## Tl2RhF6 in Fm-3m
PBEsol results
near-Fermi-level density of states (DOS, window half-width ≈ 0.2 eV): 0.767 states/eV per atom
spin polarisation near the Fermi level: -89.60 %
largest local magnetic moment (spin contribution): 0.525 μB

## Li4 Zn3 in #139
HSE06 results
near-Fermi-level density of states (DOS, window half-width ≈ 0.2 eV): 0.267 states/eV per atom

## CdMnAu2 in Fm-3m
LDA results
near-Fermi-level density of states (DOS, window half-width ≈ 0.2 eV): 0.498 states/eV per atom
avg. Fermi velocity v_F: 7.234 10⁵ m/s
spin polarisation near the Fermi level: -38.16 %
largest local magnetic moment (spin contribution): 3.774 μB

## inverse Heusler Fe2CoGe, biaxially strained by +1% in the (110) plane
PBEsol results
near-Fermi-level density of states (DOS, window half-width ≈ 0.2 eV): 0.495 states/eV per atom
avg. Fermi velocity v_F: 3.695 10⁵ m/s
spin polarisation near the Fermi level: 25.36 %
largest local magnetic moment (spin contribution): 2.632 μB
E_MCA (positive: easy axis, negative: easy plane): -0.006 meV per atom
MAE density (easy axis if positive): -0.088 MJ/m³